First-principles data

Si (elemental silicon) (Fd-3m, no. 227), Mg interstitial at the interstitial-type Frank partial dislocation, Burgers vector 1/3⟨111⟩, line along ⟨110⟩, fault plane (111), core structure: 5/7 ring, with every atom fourfold, one defect per 15.4 Å of line | r²SCAN | dNN(Mg), bulk, q = +2 2.5 Å | Löwdin partial charge of Mg in the bulk for the +2 charge state 1.61 e